Computed values

Hf3TaSe7Te (P3m1), rhenium-for-tantalum substitution, site fraction 1/4 by rev-vdW-DF2 -> electronic density of states near the Fermi level (within about 0.4 eV) 0.212 states/eV per atom
CoNiSi2 (Pmc21), (110) surface, 11.0 Å film by GGA-PBEsol -> electronic density of states near the Fermi level (within about 0.2 eV) 0.484 states/eV per atom
ZrTi2C (P63/mmc), (11-20) surface, film 4.5 angstroms in thickness by PET-OMAD-S (machine-learned potential) -> surface energy σ 2.3 J m-2
CaMg2Sb2, film with its surfaces parallel to the (0001) planes, ≈8 Å thick, Mg → Zn substitution at the outermost Mg sites by GGA-PBEsol -> calculated Eg (direct) 0.241 eV
Ga2AlP3 (I-4m2), (100) surface, film 7.7 angstroms in thickness by PET-OMAD-S (machine-learned potential) -> surface energy σ 0.9 J m-2
Mg3Zn2CdO6 (P31m), (10-10) surface, 5.0 Å film by HSEsol -> calculated Eg (direct) 3.556 eV
Ag3SBr (R3), Te substituting for S, 1 in 7 by r2SCAN meta-GGA -> length of lattice vector a 6.807 Å, c lattice constant 8.486 Å, mean dopant–neighbour distance over the 6 closest atoms 2.776 Å, relative change in mean atomic volume 1.517 %
Sn3GeTeSe3 (Cm) by GGA-PBEsol -> ΔHf -0.3 eV atom⁻¹
AgTlTe (Pnma) by r2SCAN meta-GGA -> calculated band gap Eg 0.9 eV
TiSi3O8 (Immm), nitrogen-for-oxygen substitution (site 2 of 3), site fraction 1/24 by PW91 -> calculated gap between the highest occupied and lowest unoccupied levels 0.867 eV
LiAg3 (Fm-3m) by GGA-PBE (remark: doubtful: the cell and its end members may not have kept one structure) -> enthalpy of mixing ΔH_mix with respect to pure Im-3m lithium and Im-3m silver -136.7 meV/atom
W2S3Se (Pm), ultrathin sheet, 3-layer-thick film by DFT-LDA (remark: doubtful) -> CBM depth below vacuum 4.5 eV
LaScTe (P4/nmm) by r2SCAN meta-GGA -> cell volume per atom 28 Å³/atom
silicon carbide (SiC) (P63/mmc), neutral antisite silicon on the carbon sublattice, supercell of 36 atoms by SCAN -> electronic density of states near the Fermi level (within about 0.4 eV) 0.104 states/eV per atom
NbMoN2 (P-6m2), (11-20) surface, 7.2 Å film by GGA-PBE (remark: doubtful: it includes the strain energy of another functional's geometry) -> surface energy σ 2.3 J m-2
TiVCu3In3 (P4mm), neutral vanadium-site vacancy, supercell size: 32 atoms, reference: pure elements by revPBE (remark: doubtful: it includes the strain energy of another functional's geometry) -> defect formation enthalpy ΔHf -1.1 eV
HfTaZr2Ti4Si8 (Cm) by WC (remark: doubtful: it includes the strain energy of another functional's geometry) -> mixing energy relative to HfZrTi2Si4 and TaZrTi2Si4 in the Pm structure -1.123 meV/atom
Mg2ZnPd (Fm-3m), (110) surface, film 6.9 angstroms in thickness by rev-vdW-DF2 -> work function Φ 4.1 eV
BaSrPb2O6 (Imm2) by GGA-PBEsol (remark: doubtful) -> mh* (harmonic average over directions) 0.877 m₀
CuPt-ordered In2AsSb (R3m), (11-20) surface, 8.9 Å film by GGA-PBEsol -> CBM depth below vacuum 4.0 eV
CaPd2As2 (I4/mmm) by PET-OMat-S (machine-learned potential) -> ΔHf -0.7 eV atom⁻¹
rutile chromium dioxide (P42/mnm), (100) surface, film 11.0 angstroms in thickness by GGA-PBEsol -> electronic density of states near the Fermi level (within about 0.2 eV) 0.349 states/eV per atom, spin polarisation in the vicinity of the Fermi level 99.91 %
Na3As-type sodium antimonide, (10-10) surface, film 4.6 angstroms in thickness by r2SCAN meta-GGA (remark: doubtful: it includes the strain energy of another functional's geometry) -> surface energy σ 0.5 J m-2
Ge2Sb2Se2Te3 (Cm) by GGA-PBE -> average distance from Te to its 5 nearest neighbors 3.070 Å
BaSi (Cmcm), (001) surface, 6.2 Å film by GGA-PBE -> electronic density of states near the Fermi level (within about 0.2 eV) 1.131 states/eV per atom
SrMgAlTaO6 (F-43m) by GGA-PBE -> cell volume per atom 12 Å³/atom
Cd2AlGa3S8 (C2) by WC -> calculated band gap Eg 2.2 eV
TiTaNbAl9 (Fmm2), neutral aluminum-site vacancy (next to 8 Al, 1 Nb, 2 Ta and 1 Ti), supercell size: 36 atoms, reference: pure elements by PET-OMAD-S (machine-learned potential) -> defect formation enthalpy ΔHf 2.0 eV
RbAuI3 (C2/m) by HSE06@PBE -> calculated Eg (direct) 1.300 eV
HfTiN2 (C2/m) by PET-OMAD-S (machine-learned potential) -> ΔHf -1.9 eV atom⁻¹
MgZnO2 (C2/m), (010) surface, film 4.5 angstroms in thickness by GGA-PBEsol -> ionization potential (IP) 4.5 eV
PbSnSSe (R3m), neutral native selenium interstitial, supercell size: 28 atoms, reference: pure elements by GGA-PBE (remark: doubtful) -> defect formation enthalpy ΔHf 1.6 eV